Crystal  Case  Method  Remark  Result
isolated neutral Nb–In atom pair  lowest-lying state found, classical elastic scattering, repulsive part of the interaction, vs. relative kinetic energy  scalar-relativistic PBE0  not checked against measurements  σm at 100 eV 5.24 Å²; σm at 300 eV 3.27 Å²; σm at 1000 eV 1.84 Å²; σm at 3000 eV 0.994 Å²
isolated neutral Br–Pb atom pair  lowest-lying state found, classical elastic scattering, repulsive part of the interaction, vs. relative kinetic energy  scalar-relativistic r²SCAN  not checked against measurements  σm at 100 eV 5.37 Å²; σm at 300 eV 3.43 Å²; σm at 1000 eV 1.95 Å²; σm at 3000 eV 1.07 Å²
isolated neutral He–O atom pair  lowest-lying state found, classical elastic scattering, repulsive part of the interaction, vs. relative kinetic energy  scalar-relativistic r²SCAN  not checked against measurements  σm at 100 eV 0.545 Å²; σm at 300 eV 0.257 Å²; σm at 1000 eV 0.0831 Å²; σm at 3000 eV 0.0214 Å²
isolated neutral Ca–Mo atom pair  lowest-lying state found, classical elastic scattering, repulsive part of the interaction, vs. relative kinetic energy  scalar-relativistic MP2  not checked against measurements; less sure, as one determinant describes the pair poorly  σm at 100 eV 3.94 Å²; σm at 300 eV 2.44 Å²; σm at 1000 eV 1.30 Å²; σm at 3000 eV 0.638 Å²
an isolated pair of neutral Cl and Re atoms  lowest electronic state found, classical scattering by the repulsive part of the potential, by centre-of-mass energy  scalar-relativistic LDA  not checked against measurements  σm at 100 eV 4.02 Å²; σm at 300 eV 2.55 Å²; σm at 1000 eV 1.38 Å²; σm at 3000 eV 0.710 Å²
an isolated pair of neutral O and Pt atoms  lowest electronic state found, classical scattering by the repulsive part of the potential, by centre-of-mass energy  scalar-relativistic PBE0  not checked against measurements  σm at 100 eV 2.85 Å²; σm at 300 eV 1.79 Å²; σm at 1000 eV 0.955 Å²; σm at 3000 eV 0.466 Å²
isolated neutral He–Tc atom pair  lowest-lying state found, classical elastic scattering, repulsive part of the interaction, vs. relative kinetic energy  scalar-relativistic PBE0  not checked against measurements  σm at 100 eV 1.55 Å²; σm at 300 eV 0.801 Å²; σm at 1000 eV 0.328 Å²; σm at 3000 eV 0.115 Å²
isolated neutral S–Te atom pair  lowest-lying state found, classical elastic scattering, repulsive part of the interaction, vs. relative kinetic energy  scalar-relativistic PBE0  not checked against measurements; the basis may hold a barely bound electron too tightly  σm at 3000 eV 0.644 Å²
an isolated pair of neutral Rh and Sb atoms  lowest electronic state found, classical scattering by the repulsive part of the potential, by centre-of-mass energy  scalar-relativistic LDA  not checked against measurements  σm at 100 eV 5.24 Å²; σm at 300 eV 3.44 Å²; σm at 1000 eV 1.93 Å²; σm at 3000 eV 1.06 Å²
isolated neutral He–F atom pair  lowest-lying state found, classical elastic scattering, repulsive part of the interaction, vs. relative kinetic energy  scalar-relativistic LDA  not checked against measurements  σm at 100 eV 0.587 Å²; σm at 300 eV 0.271 Å²; σm at 1000 eV 0.0910 Å²; σm at 3000 eV 0.0245 Å²
isolated neutral Li–Cd atom pair  lowest-lying state found, classical elastic scattering, repulsive part of the interaction, vs. relative kinetic energy  scalar-relativistic r²SCAN  not checked against measurements  σm at 100 eV 2.12 Å²; σm at 300 eV 1.09 Å²; σm at 1000 eV 0.464 Å²; σm at 3000 eV 0.186 Å²
isolated neutral H–Li atom pair  lowest-lying state found, classical elastic scattering, repulsive part of the interaction, vs. relative kinetic energy  scalar-relativistic CCSD(T)  not checked against measurements; less sure, as one determinant describes the pair poorly  σm at 100 eV 0.213 Å²; σm at 300 eV 0.0567 Å²
isolated neutral P–Te atom pair  lowest-lying state found, classical elastic scattering, repulsive part of the interaction, vs. relative kinetic energy  scalar-relativistic ωB97M-V  not checked against measurements  σm at 100 eV 4.34 Å²; σm at 300 eV 2.54 Å²; σm at 1000 eV 1.31 Å²; σm at 3000 eV 0.622 Å²
isolated neutral F–Na atom pair  lowest-lying state found, classical elastic scattering, repulsive part of the interaction, vs. relative kinetic energy  scalar-relativistic PBE0  not checked against measurements  σm at 100 eV 1.88 Å²; σm at 300 eV 0.929 Å²; σm at 1000 eV 0.407 Å²; σm at 3000 eV 0.156 Å²
isolated neutral Sc–Os atom pair  lowest-lying state found, classical elastic scattering, repulsive part of the interaction, vs. relative kinetic energy  scalar-relativistic ωB97M-V  not checked against measurements  σm at 100 eV 3.97 Å²; σm at 300 eV 2.61 Å²; σm at 1000 eV 1.50 Å²; σm at 3000 eV 0.799 Å²
an isolated pair of neutral Zr and Sn atoms  lowest electronic state found, classical scattering by the repulsive part of the potential, by centre-of-mass energy  scalar-relativistic MP2  not checked against measurements; less sure, as one determinant describes the pair poorly  σm at 100 eV 5.35 Å²; σm at 300 eV 3.33 Å²; σm at 1000 eV 1.86 Å²; σm at 3000 eV 0.995 Å²
isolated neutral Li–Na atom pair  lowest-lying state found, classical elastic scattering, repulsive part of the interaction, vs. relative kinetic energy  scalar-relativistic LDA  not checked against measurements  σm at 100 eV 1.22 Å²; σm at 300 eV 0.529 Å²; σm at 1000 eV 0.166 Å²; σm at 3000 eV 0.0505 Å²
isolated neutral He–In atom pair  lowest-lying state found, classical elastic scattering, repulsive part of the interaction, vs. relative kinetic energy  scalar-relativistic MP2  not checked against measurements  σm at 100 eV 1.74 Å²; σm at 300 eV 0.852 Å²; σm at 1000 eV 0.352 Å²; σm at 3000 eV 0.129 Å²
isolated neutral Ca–I atom pair  lowest-lying state found, classical elastic scattering, repulsive part of the interaction, vs. relative kinetic energy  scalar-relativistic r²SCAN  not checked against measurements  σm at 100 eV 5.09 Å²; σm at 300 eV 2.98 Å²; σm at 1000 eV 1.47 Å²; σm at 3000 eV 0.728 Å²
isolated neutral Cr–Pb atom pair  lowest-lying state found, classical elastic scattering, repulsive part of the interaction, vs. relative kinetic energy  scalar-relativistic MP2  not checked against measurements; less sure, as one determinant describes the pair poorly  σm at 3000 eV 0.895 Å²
isolated neutral Cr–Kr atom pair  lowest-lying state found, classical elastic scattering, repulsive part of the interaction, vs. relative kinetic energy  scalar-relativistic ωB97M-V  not checked against measurements  σm at 100 eV 4.06 Å²; σm at 300 eV 2.45 Å²; σm at 1000 eV 1.28 Å²; σm at 3000 eV 0.626 Å²
isolated neutral Sc–Sb atom pair  lowest-lying state found, classical elastic scattering, repulsive part of the interaction, vs. relative kinetic energy  scalar-relativistic LDA  not checked against measurements  σm at 100 eV 4.67 Å²; σm at 300 eV 2.80 Å²; σm at 1000 eV 1.44 Å²; σm at 3000 eV 0.726 Å²
an isolated pair of neutral Sr and Re atoms  lowest electronic state found, classical scattering by the repulsive part of the potential, by centre-of-mass energy  scalar-relativistic PBE0  not checked against measurements  σm at 100 eV 4.97 Å²; σm at 300 eV 3.25 Å²; σm at 1000 eV 1.87 Å²; σm at 3000 eV 1.03 Å²
isolated neutral Mn–Ge atom pair  lowest-lying state found, classical elastic scattering, repulsive part of the interaction, vs. relative kinetic energy  scalar-relativistic MP2  not checked against measurements; less sure, as one determinant describes the pair poorly  σm at 100 eV 3.63 Å²; σm at 300 eV 2.24 Å²